CrMoO4F (P4/nmm, no. 129); HSE06; theoretical bandgap 3.87 eV
La2Ir2Ag (Immm); r2SCAN; real part of the dielectric constant at a wavelength of 633 nm 0.59; imaginary permittivity ε″ at 633 nm 16
EuCu2 (Imma, no. 74); r2SCAN (remark: metallic, and in good metals electrons carry most of the heat); K/G 2.32; vl 3.44 km s⁻¹; S-wave velocity VS 1.80 km s⁻¹; Debye sound velocity vD 2.01 km s⁻¹; Debye temperature 224 K; minimum lattice thermal conductivity 0.55 W/mK
S2I2O11 (Pna21, no. 33); r2SCAN+rVV10; mean net atomic charge of S from Bader analysis 3.97 e; mean net atomic charge of I from Bader analysis 2.75 e; mean net atomic charge of O from Bader analysis -1.22 e
La4NiGa3 (Pmm2, no. 25); r2SCAN; plasma energy 2.36 eV; r.m.s. Fermi speed 2.49 ×10⁵ m/s; product of electrical resistivity ρ and carrier mean free path λ 24.7 ×10⁻¹⁶ Ω m²; lowest free-carrier plasma energy 2.17 eV; largest principal value of ωp 2.60 eV; ρ × λ (best axis) 21.4 ×10⁻¹⁶ Ω m²
Ho5NiPb3 (P63/mcm, no. 193); r2SCAN; ratio of absorption cross-section to particle volume for a small sphere suspended in water at wavelengths of 400 to 700 nm 16 μm²/μm³; ratio of absorption cross-section to particle volume for a small sphere suspended in water at wavelengths of 700 to 1350 nm 6.3 μm²/μm³
LiVF4 (P21/c, no. 14); r2SCAN+U; local magnetic moment on V 1.51 μB
Y7Fe2Te2 (Imm2); r2SCAN; mean Bader atomic volume of yttrium 20.9 Å³; mean Bader atomic volume of iron 36.6 Å³; mean Bader atomic volume of tellurium 40.4 Å³
ScNiIrSi2 (I-4m2, no. 119); r2SCAN; mean net atomic charge of Sc from Bader analysis 1.64 e; mean net atomic charge of Ni from Bader analysis -0.29 e; mean net atomic charge of Ir from Bader analysis -2.16 e; mean net atomic charge of Si from Bader analysis 0.41 e
LaScTeO6 (P-31c, no. 163); r2SCAN; slope of Eg versus pressure 38.4 meV/GPa; theoretical dE_g/d ln V -4.97 eV; hydrostatic bulk modulus 130 GPa
Tl2Sr(SeO4)2 (R-3m, no. 166); r2SCAN; energy separation between the two highest valence bands 0.00 eV
Zr2V3Rh (R-3m, no. 166); r2SCAN; (ρλ)_max (worst transport axis) 23.2 ×10⁻¹⁶ Ω m²
Ac2SF4 (R-3m, no. 166); r2SCAN; Ac–F nearest-neighbor distance 2.49 angstrom; Ac–S nearest-neighbor distance 3.22 angstrom
RhCu8 (I4/mmm, no. 139); r2SCAN; mean Bader atomic volume of rhodium 15.5 Å³; mean Bader atomic volume of copper 11.3 Å³
Tl3Bi2TiTe6 (C2/m, no. 12); HSE06; theoretical minimum direct energy gap 1.12 eV
Cs2ThMo3O12 (Pnnm, no. 58); r2SCAN; formation energy -2.57 eV per atom